crystal & space group & case & functional & remark & result \\
\hline
amorphous In-Ga-Zn-O (In:Ga:Zn = 2:1:1) & - & O atom (bonded to 2 In and 1 Ga; 2.75 Å from the defect) at an O vacancy with one H 2.3 Å away (charge -1; as H on metal; the missing O was bonded to 1 In, 1 Ga and 1 Zn; the metals nearest to the vacant site are Ga at 1.6 Å, In at 1.8 Å, Zn at 2.6 Å, Zn at 2.9 Å and Ga at 3.4 Å) & HSE06 on r2SCAN geometries & such values missed their lab check; a learned potential made the glass; metals trap two of the electrons, and in HSE06 such forms are almost never as stable as charge +1 & quadrupole coupling C_Q of ¹⁷O 5.59 MHz \\
Nb(110) with 0.8×10¹⁴ cm⁻² F adsorbed on the terrace & - & etch step *NbF4 + *F → NbF5(g) (the Nb is an adatom, and takes F from the terrace), surface area of 1.23 nm² per cell & rev-vdW-DF2//r2SCAN+rVV10 & not checked against measurements; a higher saddle may lie on the way; the product is barely a minimum & reverse barrier (from the adsorbed products) 0.00 eV \\
hexagonal AlTa$_2$C & P6$_3$/mmc & vacancy-mediated lanthanum diffusion, replacing aluminum, with an aluminum-site vacancy as its partner & PBEsol on r2SCAN geometries & the same calculation in r2SCAN missed its lab check; an upper bound & activation energy of diffusion at a fixed vacancy concentration 0.16 eV \\
ZrO$_2$ (orthorhombic, Pca21, polar) with 1.56% of the anions replaced by N and 1.56% by Cl & - & fully relaxed Zr$_{32}$O$_{62}$NCl supercell & HSE06 hybrid DFT & not checked against measurements & Hill bulk modulus 199 GPa; Hill shear modulus 105 GPa \\
cubic Rh & Fm$\bar{3}$m & under [211] uniaxial tensile stress & r2SCAN meta-GGA & run without spin, though a magnetic state lies lower at the highest stress; past the first instability in r2SCAN & shortest Rh-Rh distance (among the unstrained crystal's neighbours, at the highest stress) 2.61 Å; longest Rh-Rh distance (among the unstrained crystal's neighbours, at the highest stress) 2.98 Å \\
SiO$_2$ & - & PKA on the Si sublattice, α-quartz lattice, CN = 4 (O), N$_{atoms}$ = 180, T = 0 K, angle of recoil to [11$\bar{2}$0] ≈ 3°, to an outward bond vector = 56°, impact parameter b = 0.3 Å for Si at 4.9 Å along the recoil direction, E$_{PKA}$ = 35.7 eV, single run & r2SCAN molecular dynamics & - & potential energy over the perfect crystal's (at 3.59 fs) 4.52 eV; potential energy over the perfect crystal's (at 5.06 fs) 6.54 eV; potential energy over the perfect crystal's (at 7.37 fs) 8.33 eV; potential energy over the perfect crystal's (at 11.52 fs) 11.73 eV; potential energy over the perfect crystal's (at 16.96 fs) 16.84 eV; potential energy over the perfect crystal's (at 24.45 fs) 20.93 eV \\
one F atom on free-standing graphene with a six-atom hole (one ring) whose 6 rim atoms each carry one F & - & - & r2SCAN+rVV10 & not checked against measurements; roughly relaxed, and needn't be a minimum or a saddle & energy relative to the free atom (held at the neck of the widest channel) 1.20 eV \\
the second intermediate in the aqueous cleavage of the Ge-Si bond of GeH(SiH3)(OH)-SiH3 (a cluster model of SiGe) by water (helped by NH3) & - & 3 further explicit waters, etchant at 1 mol/L, associative path; at this point: with the bond broken and a new group on the center & ωB97M-V/SMD//B3LYP-D4 & - & intrinsic atomic orbital charge on the central Ge 0.99 e; intrinsic atomic orbital charge on the leaving Si -0.29 e \\
cubic In$_2$O$_3$ & - & manganese-for-indium substitution (MnIn), indium site with C2 site symmetry, charge +1, 3 unpaired electrons & r2SCAN meta-GGA & - & displacement of Mn from the lattice site 0.04 Å \\
reaction TiCpCl* → TiCl* + (Cp)* on Si/Ti-terminated C54-TiSi2(131) (axes a < b < c) & - & - & rev-vdW-DF2 & the saddle has no imaginary mode on a rigid slab; the surface itself rearranges; DFT didn't follow the whole path & Ti-C distance in the transition state (breaking bond) 3.46 Å; net Bader charge on the adsorbate in the transition state 0.01 e; zero-point correction to the forward barrier 0.00 eV \\
shorted FeCAP made of (001)-oriented Pca21 Hf$_{0.5}$Zr$_{0.5}$O$_2$ and W(110) electrodes & - & 8 cation planes thick, ordered alloy, bcc W strained to fit the film, abrupt single-domain model, polarization counted from cubic fluorite, with Zr in place of all the outermost cations at its top interface, polarized away from the top interface, at the interface that the polarization points toward & r2SCAN+rVV10 & not checked against measurements & areal density of contacts from the film's Hf to the electrode's W 15.1 per nm²; shortest length of contacts from the film's Hf to the electrode's W 2.85 Å; mean length of contacts from the film's Hf to the electrode's W 3.30 Å \\
cubic Al$_3$InAs$_4$ & P$\bar{4}$3m & chromium-for-indium substitution (CrIn), ordered alloy & DD-RSH-CAM & - & distance from the Cr atom to its nearest neighbour, As (charge +1) 2.49 Å; displacement of the Cr atom from the lattice site (charge +1) 0.02 Å; distance from the Cr atom to its nearest neighbour, As (charge 0) 2.50 Å; displacement of the Cr atom from the lattice site (charge 0) 0.12 Å; distance from the Cr atom to its nearest neighbour, As (charge -1) 2.55 Å; displacement of the Cr atom from the lattice site (charge -1) 0.00 Å \\
monoclinic HfO$_2$ & P2$_1$/c & tin–hydrogen complex ($\mathrm{Sn_{Hf}}$–$\mathrm{H_{i}}$), total spin moment of 0 μB in the -1 charge state and 1 μB in the -2 charge state, with a metastable structure in the -1 charge state & r2SCAN meta-GGA & one charge is never the lowest (negative U); the pair isn't bound at some charges; from an extrapolated curve; such barriers missed their lab check, and real ones can be far lower & classical capture barrier from the configuration-coordinate curves (electron capture at charge -1) 0.09 eV; Marcus capture barrier (electron capture at charge -1) 0.10 eV \\
carbon-doped oxide (SiCOH) with one CH3 for every three Si (amorphous Si$_{30}$C$_{10}$O$_{55}$H$_{30}$ model) & - & reaction Si-O + H2S → Si-SH + H-O of one molecule with one Si-O bond, attack on Si bonded to 4 O, cleaving one typical 1.62 Å bond to O that bridges 2 Si at 137° & r2SCAN+rVV10 & not checked against measurements; the glass is a bond-switching model & energy of the molecule beside the bond before it reacts (relative to the free gas and the empty glass) -0.09 eV \\
splitting of Si(OH)F$_2$-OH at its Si-O bond by H$_2$F$_3$⁻ dissolved in water & - & 3 extra explicit H2O, [etchant] = 1 M, associative pathway & ωB97M-V/SMD//B3LYP-D4 & this method missed its lab check & electronic energy of the product complex relative to the separated reactants -143.3 kJ/mol \\
polar-oriented GaN with SiO$_2$ overlayers & - & Si atom (bonded to 3 O at 1.57 to 1.67 Å and 1 N at 1.80 Å; 2.1 Å from the defect's centre; 1.1 Å into the amorphous SiO2 from the interface at the N face (000-1) of GaN) at an O vacancy (charge +2; 1.3 Å into the amorphous SiO2 from the interface at the N face (000-1) of GaN) in a stack & r2SCAN ΔSCF on HSE06 geometries & atoms' shifts narrowly missed their lab check; one small model of the interface; includes a wider rearrangement of the stack; the frozen core made Si's shifts 12% too large in test molecules & core-level Si 2p binding-energy shift (relative to the mean line inside the amorphous SiO2 without the defect) 0.02 eV \\
wurtzite ZnO & P6$_3$mc & copper–nitrogen complex (CuZn–NO), energetically preferred configuration in each charge state & HSE06 hybrid DFT & not checked against measurements & relaxation volume (charge 0) 0.2 Å³; slope of the formation energy with tensile biaxial strain in the (001) plane (charge 0) -10 meV/%; slope of the formation energy with tensile strain under uniaxial stress along [100] (charge 0, minimum over orientations) -26 meV/%; slope of the formation energy with tensile strain under uniaxial stress along [100] (charge 0, maximum over orientations) 9 meV/% \\
cubic AlNi$_3$ & Pm$\bar{3}$m & random distribution of interstitial oxygen, defect-to-lattice-site ratio 5.8:100, initial spin moments aligned parallel, no thermal displacements, directional average & r2SCAN + Kubo-Greenwood on PBEsol geometries & not checked against measurements; any ferromagnetism of this host is weak, and may not be real; this functional tends to overestimate metals' moments & residual resistivity of one spin channel alone (spin parallel to the starting moments) 280 μΩ cm; residual resistivity of one spin channel alone (spin antiparallel to the starting moments) 220 μΩ cm \\
Si–N bond cleavage in the silicon nitride cluster model Si(NHSiH$_3$)(NH$_2$)$_2$-NHSiH$_3$ by F⁻ with NH$_4$⁺ in aqueous solution & - & microsolvated by 3 additional H2O, c(preassociated etchant) = 1 mol/L, associative path & ωB97M-V/C-PCM//B3LYP-D4 & this method missed its lab check; probably overstates the barrier, as another protonated group would leave first; ωB97M-V's Si-N barriers are far below those from measured etch rates & Gibbs energy barrier at 25 °C (largest rise from the reactants or any minimum reached first, even off the path) 65.5 kJ/mol; log10 of the Eyring rate per bond in s⁻¹ (25 °C, 1 mol/L of preassociated etchant) 1.3 \\
reaction Cu(P(CH3)3)(acac)(g) + 2.806 Al(CH3)3(g) → CuAl2(s) + 0.8056 Al(acac)(CH3)2(g) + P(CH3)3(g) + 0.4861 CH2CCHCCH(g) + 7/18 CO(g) + 119/24 CH4(g) & - & acac: acetylacetonate & RPBE//rev-vdW-DF2 & this method missed its lab check, putting depositions too far uphill & electronic reaction energy -2.35 eV; reaction free energy with each gas at 1 bar (200 °C) -4.06 eV; reaction free energy with each gas at 1 bar (300 °C) -4.40 eV; reaction free energy with each gas at 1 bar (400 °C) -4.73 eV \\
cubic MgO & Fm$\bar{3}$m & nickel-for-magnesium substitution (NiMg), spin-polarized, total moment 1 μB at charge state +1 and 2 μB at charge state 0 & DD-r2SCAN & the carrier changes its orbital on the way; such barriers missed their lab check, and real ones can be far lower & Marcus capture barrier (hole capture at charge 0) 0.00 eV \\
2H-AlN & - & molybdenum-for-aluminum substitution (MoAl), charge 0, spin 1/2, about Cs symmetry, nucleus: Al with 4 N at 1.87 to 1.89 Å, 3.19 Å from the atom with the most spin, mean of 2 alike & DD-PBE0 on HSE06 geometries & the ground state is unsure; the isotropic part lacks core polarization & isotropic ²⁷Al hyperfine coupling a 3.39 MHz; axial ²⁷Al hyperfine coupling b (A∥ = a + 2b) 0.53 MHz \\
Nb on Hf's site near the interface of monoclinic HfO2(001) on amorphous SiO2 & - & distance from interface 2 into m-HfO$_2$: 1.0 Å, site bonded to 7 oxygen atoms & HSE06 hybrid DFT & one site in one model & net spin moment (charge state +1) 0.00 μB; length of the Nb atom's shortest bond, to O (charge state +1) 1.793 Å; intrinsic atomic orbital (IAO) charge of the Nb atom (charge state +1) 1.87 e \\
perovskite SrHfO3 with 1 W for Hf and 1 Sr vacancy in 8 formula units & - & lowest arrangement found, stress-free, space group P1, pseudocubic axes a ≤ b ≤ c, single domain at 0 K and fixed strain & DFT-LDA & the same calculation in r2SCAN+rVV10 missed its lab check; the cell is polar, so this may be a frozen ferroelectric's response & lowest principal static permittivity 28.3; middle principal static permittivity 36.0; highest principal static permittivity 37.9 \\
amorphous indium zinc oxide with an atomic In:Zn ratio of 1:2 & - & O atom (bonded to 2 In and 3 Zn at 1.99 to 2.29 Å), defect-free, melt-quenched sample 4 & LAK on r2SCAN geometries & such values missed their lab check; a learned potential made the glass & quadrupole coupling C_Q of ¹⁷O -2.46 MHz \\
Zn in place of one Si atom 3.3 Å below the Ni/Si-terminated NiSi(010) surface & - & axes b < a < c & RPBE on rescaled rev-vdW-DF2 geometries & the same calculation in rev-vdW-DF2 missed its lab check on pure metals & substitution energy (Zn taken from solid Zn, Si returned to solid Si) 0.61 eV; segregation energy (from the like site 5.0 Å deep, negative if this site is favored) -0.07 eV \\
diamond(100)-(2×1), with one H on each dimer atom & - & etch step (*C)2(*CH)CH + HCl(g) → (*C)2CHCl + *CH2 (HCl breaking the C-C dimer bond), 1.01 nm² cell & HSE06-D3(BJ)//r2SCAN+rVV10 & r2SCAN+rVV10 missed its lab check on barriers; a higher saddle may lie on the way; the saddle covers only a later part of the step & activation barrier (from the adsorbed state) 2.19 eV; transition-state energy (relative to the separated reactants) 2.02 eV; overall barrier (largest rise from any state to a later one) 2.19 eV \\
a-InGaZnO$_4$ & - & Ga atom (bonded to 5 O; to 4 O without the defect; 2.59 Å from the defect) at interstitial H (charge +1; as a hydroxyl; nearest metals Zn at 2.6 Å, In at 2.6 Å, Ga at 2.6 Å, In at 2.7 Å and Zn at 2.8 Å) & HSE06 on r2SCAN geometries & such values missed their lab check; a learned potential made the glass; includes a lasting rearrangement of the glass & quadrupole coupling C_Q of ⁷¹Ga -15.9 MHz \\
a-Hf$_{0.5}$Zr$_{0.5}$O$_2$/a-SiO$_2$ stack & - & interstitial H (charge -1; 2.5 Å into the amorphous SiO2 from the interface; nearest its centre are H at 0.0 Å, Si at 1.4 Å and O at 2.3 Å) in a stack & PBEsol on HSE06 geometries & atoms' shifts narrowly missed their lab check; one small model of the interface & initial-state O 1s binding-energy shift caused by the defect (one atom 3.4 Å from the defect's centre) -0.06 eV; initial-state O 1s binding-energy shift caused by the defect (one atom 3.7 Å from the defect's centre, the lower in value of 2 sorts there) -0.25 eV; initial-state O 1s binding-energy shift caused by the defect (one atom 3.7 Å from the defect's centre, the higher in value of 2 sorts there) -0.03 eV \\
the reaction Si(CH3)3(OCH(CH2N(CH3)2)(CH3))* → Si(CH3)2(OCH(CH2N(CH3)2)(CH3))* + CH3* on Ni(111) & - & - & optB88-vdW//rev-vdW-DF2 & not checked against measurements & reaction energy (each species adsorbed separately) -0.32 eV \\
hexagonal GaN & - & iron–scandium complex (FeGa–ScGa), charge +1, spin 2, about C1 symmetry, nucleus: Sc with 4 N at 2.04 to 2.13 Å, part of the defect, 3.2 Å from the atom with the most spin & HSE06 hybrid DFT & transition-metal guests' couplings missed their lab check & isotropic ⁴⁵Sc hyperfine coupling a 2.20 MHz; axial ⁴⁵Sc hyperfine coupling b (A∥ = a + 2b) 0.72 MHz \\
O$_2$ adsorbed at a fluorinated α-Al$_2$O$_3$(0001) surface carrying 5.1 singly coordinated and 5.1 bridging F atoms per nm² & - & molecular adsorbate, areal density 0.73 nm⁻² & r2SCAN+rVV10 & - & net Bader charge on the adsorbate 0.00 e; vacuum level shift on adsorption -0.15 eV; magnitude of the adsorbate's Hirshfeld spin moment 1.97 μB \\